Crystal; Symmetry; System; Theory; Remark; Formation energy [eV/atom]; experiment
Ca2TiSnO6 (calcium titanium tin oxide); P4/mmm, No. 123; -; PBE; -; -2.53; -
hexagonal zinc monoselenide; -; -; revPBE+D3(BJ); -; -0.63; ZnSe (F-43m): formation enthalpy = -159.1 kJ/mol (298 K)
GeSi11; P3m1; -; SevenNet-l3i5 (machine-learned potential); -; 0.01; -
intermetallic Ru2IrNi; Pmm2, No. 25; -; r²SCAN; doubtful: it includes the strain energy of another functional's geometry; 0.07; -
CdIn2SnO6 (cadmium indium tin oxide); P-6m2, No. 187; -; r²SCAN; -; -1.49; -
CdSnO3 (cadmium metastannate); Cm, No. 8; -; PBE; -; -1.30; -
Cr2PtBC; Cmcm; -; PBE; -; 0.03; -
FeMn2F10 (iron manganese fluoride); Pc, No. 7; -; PBE+U; -; -2.57; -
W2MoSi6 (tungsten molybdenum silicide); C2/m, No. 12; -; LAK; doubtful: it includes the strain energy of another functional's geometry; -0.27; -
Ta2TiW2C5 (tantalum titanium tungsten carbide); C2/m, No. 12; -; PET-OMAD-S (machine-learned potential); -; -0.45; -
Zn2CdHgTe4; P-42m; -; PBE+D3(BJ); doubtful: it includes the strain energy of another functional's geometry; -0.29; -
intermetallic AuCuSn2; C2/m, No. 12; -; PBEsol; doubtful: it includes the strain energy of another functional's geometry; -0.07; -
Ga2Al2PSb3; P-4m2, No. 115; -; r²SCAN; doubtful: it includes the strain energy of another functional's geometry; -0.27; -
intermetallic Co4NiIrCu2; P2/m, No. 10; -; PET-OMat-S (machine-learned potential); -; 0.13; -
BaTi3O6; P4/mmm; -; PBEsol; -; -2.77; -
Nb2Si2Ge3C; Fmm2, No. 42; -; rev-vdW-DF2; doubtful: it includes the strain energy of another functional's geometry; 0.27; -
Sr3HfZr2O9 (strontium hafnium zirconium oxide); P4/mmm, No. 123; -; PBE; -; -3.31; -
KLaSn2O6 (potassium lanthanum tin oxide); P4/mmm, No. 123; relaxed from P4/mmm; PBEsol; -; -2.20; -
HfV3O8 (hafnium vanadium oxide); Immm, No. 71; -; BLYP; doubtful: it includes the strain energy of another functional's geometry; -2.74; -
SiC (carborundum); P-6m2, No. 187; -; PET-MAD-S 1.6 (machine-learned potential); -; 1.07; SiC (phase not stated): formation enthalpy = -65.3 kJ/mol (298 K, marked uncertain)
ordered Mg0.5Zn0.5F2; I41/amd, No. 141; -; PBE; -; -2.77; -
BaSrFeH6 (barium strontium iron hydride); F-43m, No. 216; -; PBE; -; -0.58; -
Ti3Ir3GeSi2; P-6; -; PBEsol; -; -0.94; -
intermetallic Na2InSn; P63/mmc, No. 194; -; r²SCAN; doubtful: it includes the strain energy of another functional's geometry; -0.19; -
PbNiHfO4 (lead nickel hafnium oxide); I4mm, No. 107; -; PBE; doubtful: it includes the strain energy of another functional's geometry; -1.78; -
ordered GaSe0.5S0.5; R3m, No. 160; -; MACE-MPA-0+D3(BJ) (machine-learned potential); -; -0.66; -
Mn3ZnN (manganese zinc nitride); Pm-3m, No. 221; -; PBE; doubtful: it includes the strain energy of another functional's geometry; -0.20; -
CuMgO2 (copper magnesium oxide); P-6m2, No. 187; -; PBEsol; -; -1.61; -
GdCrTeO6; P-31c, No. 163; -; PBE+U; -; -2.52; -
YBiAl2O6; R32; -; PBE; -; -2.64; -
NdCrO3; Pm-3m; -; r2SCAN+rVV10; "not the ground state; doubtful: it includes the strain energy of another functional's geometry"; -3.04; -
Sr2RuSnO6 (strontium ruthenium tin oxide); I4/m, No. 87; -; PBE; doubtful: it includes the strain energy of another functional's geometry; -1.96; -